DFT results

Calculations on Ni6TiGe6 (10-11) (P6/mmm) (film 7.5 angstroms in thickness) with r2SCAN yield a density of states within about 0.2 eV of the Fermi level of 0.726 states/eV per atom and a largest spin moment on one atom of 0.009 μB.

Calculations on Al4Ni3Co2Ti (P4mm) with PBEsol yield a density of states within about 0.4 eV of the Fermi level of 0.665 states/eV per atom, a shear modulus (Hill average) of 66.33 GPa, a Young's modulus (Hill average) of 177.3 GPa, an elastic constant C11 of 209.1 GPa, an elastic constant C12 of 169.5 GPa and an elastic constant C13 of 159.6 GPa.

Calculations on the (11-20) surface of VNiGa (P-6m2) (6.1 Å film) with HSE06 yield a density of states within about 0.2 eV of the Fermi level of 0.682 states/eV per atom.

Calculations on SnIn2Br2I2 (010) (C2/m) (film 10.8 angstroms in thickness) with HSE06 yield a calculated band gap of 1.58 eV.

Calculations on a substitutional Sn impurity at the Al site (SnAl) (next to 6 Al, 4 Co and 4 Ni) in Al3NiCoRu (P4mm) (substitution level 1/12) with PBEsol yield a lattice constant a of 2.956 Å, a lattice constant c of 8.523 Å, a mean distance from the doped site to its 14 nearest neighbours of 2.713 Å and a change in volume per atom of 2.400 %.

With r2SCAN+rVV10, we obtain for a substitutional Nb impurity at the vanadium site (Nb_{V}) (14-fold site) in WV8 (I4/mmm) (substitution level 1/24) a substitution energy of 0.24 eV.

Calculations on a sheet of MnTa2S6 (C2/m) (1 layer) with rVV10 yield a work function of 5.54 eV.

Calculations on a substitutional O impurity at the N site (ON) (4-fold site) in β-sodium azide (substitution level 1/39) with HSE06 (remark: doubtful: the cell's symmetry or starting geometry may have kept it from a lower structure) yield a calculated widest gap near the Fermi level of 3.447 eV and a calculated gap between filled and empty levels of 1.722 eV.

Calculations on Zn substituting for Si in A15 W3Si (Pm-3n) (1 in 8) with PBEsol yield a substitution energy of 0.73 eV.

With PET-OMAD-S (machine-learned potential), we obtain for a substitutional Sn impurity at the P site (SnP) (site 5 of 5) in Ga5InP5As (Cm) (substitution level 1/15) a substitution energy of 1.36 eV.

Calculations on a neutral missing Cu atom (VCu) in pyrite-type copper disulphide (24-atom supercell) with r2SCAN yield a mean outward shift of the defect site's first shell of neighbours of 0.085 Å and a largest shift of a host atom of 0.102 Å.

With PBEsol, we obtain for Ru3HfSc2 (P4/mmm) an elastic constant C33 of 306.5 GPa, an elastic constant C44 of 61.42 GPa, a Poisson's ratio (Hill average) of 0.305, a longitudinal speed of sound in a polycrystal of 5.319 km/s, a transverse speed of sound in a polycrystal of 2.816 km/s and an elastic Debye temperature of 371.2 K.

Calculations on a (100)-oriented film of IrFeB (slab thickness of about 8 Å, indexed in the ordered cell, Fe atoms nearest the surface replaced with Mn) with PBEsol yield a calculated band gap of 0.00 eV.

With HSE06, we obtain for a substitutional Zn impurity at the Ge site (ZnGe) in Ni2Ge (dinickel germanide) (P6_3/mmc) (substitution level 1/12) a density of states within about 0.4 eV of the Fermi level of 0.389 states/eV per atom.

Calculations on neutral interstitial Ge (Ge_{i}) in Ga2LaGe2 (P-3m1) (30-atom supercell, elemental reference states) with PET-OMat-S (machine-learned potential) yield a formation energy of 0.76 eV.

Calculations on In3Fe2Sr (Cmcm) with PBEsol+DMFT (remark: not the ground state) yield a largest lasting moment of a d shell in the paramagnet of 2.268 μB and a largest instantaneous moment of a d shell of 2.565 μB.

Calculations on OII-hafnium dioxide (010) (film 9.9 angstroms in thickness) with r2SCAN yield an ionization potential of 7.66 eV.

Calculations on a substitutional Ga impurity at the Fe site (GaFe) in InFe2Ba3O9 (P-3m1) (substitution level 1/4) with r2SCAN yield a density of states within about 0.4 eV of the Fermi level of 0.329 states/eV per atom, a spin polarisation near the Fermi level of -19.88 %, a net spin moment of the cell of 9.796 μB and a largest spin moment on one atom of 2.800 μB.

With r2SCAN, we obtain for Se substituting for S in AgInGeS4 (I-4) (1 in 20) a substitution energy of 0.17 eV.

With r2SCAN, we obtain for CuGdO2 (R-3m) a magnetic moment of 1.75 μB/atom.

With LDA, we obtain for a (010)-oriented surface of MgTe (magnesium telluride) (Pmmn) (film 21.0 angstroms in thickness) an ionization potential of 5.89 eV.

Calculations on SnNi2Hf2 (101) (P4_2/mnm) (film 9.7 angstroms in thickness) with HSE03 yield a density of states within about 0.2 eV of the Fermi level of 0.464 states/eV per atom.

With PET-OMat-S (machine-learned potential), we obtain for AlAg4La5 (P4/mmm) a bulk modulus of 49 GPa.

With HSE06, we obtain for Se substituting for O (site 4 of 6) in ZrW2O8 (Pmn21) (1 in 32) a lattice constant a of 5.928 Å, a lattice constant b of 7.337 Å, a lattice constant c of 9.182 Å, a mean distance from the doped site to its nearest neighbour of 2.271 Å and a change in volume per atom of 0.386 %.